hybrid DFT (HSE06) gives Co4NiPt3 (#21) (remark: doubtful: the cell isn't fully relaxed) a density of states within about 0.2 eV of the Fermi level of 0.350 states/eV per atom, a spin polarisation near the Fermi level of -30.29 % and a largest spin moment on one atom of 2.336 μB. DFT (PBEsol) predicts that AuBaSn (#194) has a density of states within about 0.2 eV of the Fermi level of 1.040 states/eV per atom, a shear modulus (Hill average) of 16.61 GPa, a Young's modulus (Hill average) of 44.60 GPa, an elastic constant C11 of 90.89 GPa, an elastic constant C12 of 60.30 GPa and an elastic constant C13 of 29.92 GPa.